First-principles data

Calculations on the (010) facet of hafnium tantalum carbide (HfTa2C2) (No. 71) (6.5 Å film) with r2SCAN yield an electron work function of 3.69 eV.

Calculations on the (110) L10 CoNi surface (No. 123) (5.1 Å film) with r2SCAN+SOC yield an electron work function of 4.67 eV.

With SG4, we obtain for a (100)-cut slab of strontium palladium silicide (SrPd4Si4) (about 8 Å thick (on the ordered crystal's own axes), with Ni for the outermost Pd) an electron work function of 4.11 eV.

With HSE06, we obtain for a (100) film of RhPt5 (about 10 Å thick, with Ni for the outermost Pt) (remark: doubtful) an electron work function of 4.14 eV.